{"formula": "NiCu5Al2", "sg": "P4/mmm", "xc": "DFT-r2SCAN", "hyperbolic window width [eV]": 0.00, "interband ε2 averaged over 800–2500 nm": 23}
{"formula": "SrRhSb2", "sg": "Cmcm", "xc": "r2SCAN+rVV10", "free-carrier plasma energy without interband screening [eV]": 3.67, "lowest principal unscreened plasma frequency [eV]": 2.41, "lowest plasmon energy [eV]": 14.02, "localised surface plasmon Q factor (−ε1/ε2) for 633 nm light": 0.04, "solar-weighted absorptance of an optically thick sample [%]": 46, "VLT (10 nm film) [%]": 34}
{"formula": "Pb2ZrTiO6", "sg": "P4mm", "xc": "DFT-r2SCAN", "electron effective mass for density of states calculations [m_e]": 2.2, "conduction band effective density of states Nc at 300 K [cm⁻³]": 8e+19, "energy offset of the second conduction band from the first [eV]": 0.70, "valence-band hole effective mass [m_e]": 0.60, "density of states effective mass of holes [m_e]": 1.0, "valence-band effective DOS at 300 K [cm⁻³]": 2.7e+19}
{"formula": "WCrNiIr", "sg": "Pmmm", "xc": "DFT-r2SCAN", "colour parameter L*": 84, "redness (a*)": -1, "color parameter b*": 0.00, "colour coordinate C* (CIELAB)": 1}
{"formula": "CoGaSn", "sg": "I4/mmm", "xc": "DFT-r2SCAN", "Co 3d electron count per atom (filled states)": 8.1, "DOS-weighted average of E − EF over occupied Co 3d states [eV]": -1.71, "Ga 4s electron count per atom (filled states)": 1.1, "DOS-weighted average of E − EF over occupied Ga 4s states [eV]": -7.28, "Ga 4p electron count per atom (filled states)": 2.2, "DOS-weighted average of E − EF over occupied Ga 4p states [eV]": -5.00}
{"formula": "NaAgSnI₄", "sg": "Imma", "xc": "r2SCAN+rVV10", "Ag 4d electron count per atom (filled states)": 9.9, "normalized first moment of the occupied Ag 4d projected density of states about the VBM [eV]": -2.98, "Sn 5s electron count per atom (filled states)": 2.0, "normalized first moment of the occupied Sn 5s projected density of states about the VBM [eV]": -5.41, "Sn 5p electron count per atom (filled states)": 1.7, "I 5p electron count per atom (filled states)": 5.4}
{"formula": "CuInZrSe3", "sg": "Cmcm", "xc": "DFT-r2SCAN", "absolute value of the nuclear quadrupole coupling constant of indium [MHz]": 23.8, "highest In NQR frequency [MHz]": 3.67, "EFG Vzz (Zr) [×10²¹ V/m²]": 2.38, "ηQ(Zr)": 0.99, "absolute value of the nuclear quadrupole coupling constant of zirconium [MHz]": 10.1, "highest Zr NQR frequency [MHz]": 2.68}
{"formula": "CaMg₅In₆", "sg": "Immm", "xc": "DFT-r2SCAN", "density of states at the Fermi level [per eV per atom]": 0.39}
{"formula": "Zr₂RhAu₆", "sg": "C2/m", "xc": "DFT-r2SCAN", "mean net atomic charge of Zr from Bader analysis [e]": 1.84, "mean net atomic charge of Rh from Bader analysis [e]": -0.58, "mean net atomic charge of Au from Bader analysis [e]": -0.52}
{"formula": "K₂Pb(CO₃)₂", "sg": "R3̄m", "xc": "r2SCAN + spin-orbit coupling", "r2SCAN band gap with spin-orbit coupling [eV]": 3.26}
{"formula": "LiTi₂CoIr₂Al₂", "sg": "P4̄m2", "xc": "DFT-r2SCAN", "average Bader volume of Li [Å3]": 3.0, "average Bader volume of Ti [Å3]": 9.7, "average Bader volume of Co [Å3]": 14.1, "average Bader volume of Ir [Å3]": 29.9, "average Bader volume of Al [Å3]": 6.8}
{"formula": "MgRh3Sn2", "sg": "Cmmm", "xc": "DFT-r2SCAN", "average Bader volume of Mg [Å3]": 5.3, "average Bader volume of Rh [Å3]": 19.5, "average Bader volume of Sn [Å3]": 16.4}